Simulation summary

When tetragonal Ag2ZnGaS4 in I-4 is calculated with r2SCAN meta-GGA, the magnetic moment is 0.00 μB/atom.

We ran r2SCAN+U on monoclinic Fe2VO4F2 in P2_1 and found that its magnetic moment is 0.11 μB/atom.

We ran r2SCAN meta-GGA on orthorhombic YbBi2 in Cmcm and found that its magnetic moment is 0.00 μB/atom.

When hexagonal KYCu2P2 in P6_3/mmc is calculated with HSE06 hybrid DFT, the magnetic moment is 0.00 μB/atom.

We ran r2SCAN+rVV10 on cubic RhAsTe in P2_13 and found that its magnetic moment is 0.00 μB/atom.

When orthorhombic SrCuO2 in Cmcm is calculated with r2SCAN meta-GGA, the magnetic moment is 0.00 μB/atom.

When orthorhombic CdMn2Te4 in Imma is calculated with r2SCAN meta-GGA, the magnetic moment is 1.14 μB/atom.

When Na2Ga2SnS6 in Fdd2 is calculated with r2SCAN+rVV10, the magnetic moment is 0.00 μB/atom.

When tetragonal PtI2 in P4_12_12 is calculated with r2SCAN+rVV10, the magnetic moment is 0.00 μB/atom.

We ran DFT (PBE) on rhombohedral Na4(N3)I3 in R-3m and found that its magnetic moment is 0.00 μB/atom.

When orthorhombic K3SrFeO3 in Cmcm is calculated with r2SCAN meta-GGA, the magnetic moment is 0.00 μB/atom.

When orthorhombic Li5CuFeCl8 in Immm is calculated with r2SCAN+U, the magnetic moment is 0.00 μB/atom.

We ran r2SCAN meta-GGA on hexagonal Hf3Co2RhSn3 in P-62m and found that its magnetic moment is 0.00 μB/atom.

When BaMg(CO3)2 in R3m is calculated with r2SCAN meta-GGA, the magnetic moment is 0.00 μB/atom.

When cubic Ti2TcPt in Fm-3m is calculated with r2SCAN meta-GGA, the magnetic moment is 0.00 μB/atom.

We ran r2SCAN meta-GGA on cubic YCo3B in Pm-3m and found that its magnetic moment is 0.00 μB/atom.

When tetragonal BeAl2Te4 in I-4 is calculated with r2SCAN+rVV10, the magnetic moment is 0.00 μB/atom.

When rhombohedral Rb3TaSe4 in R3c is calculated with DFT (PBE), the magnetic moment is 0.00 μB/atom.

We ran r2SCAN+U on orthorhombic Rb4LiFe2O8 in Pmn2_1 (remark: the magnetic order is undecided) and found that its magnetic moment is 0.33 μB/atom.

When NaYSi2O4(OH)4 in I-4 is calculated with r2SCAN+rVV10, the magnetic moment is 0.00 μB/atom.

We ran r2SCAN+U on orthorhombic Sr5Mn3O8 in F222 (remark: the magnetic order is undecided) and found that its magnetic moment is 0.31 μB/atom.

We ran r2SCAN meta-GGA on SrWO4 in I41/amd and found that its magnetic moment is 0.00 μB/atom.

When orthorhombic Sr2RuCu3As4 in C222 is calculated with r2SCAN meta-GGA (remark: the magnetic order is undecided), the magnetic moment is 0.00 μB/atom.

When tetragonal CdClF in P4/nmm is calculated with r2SCAN meta-GGA, the magnetic moment is 0.00 μB/atom.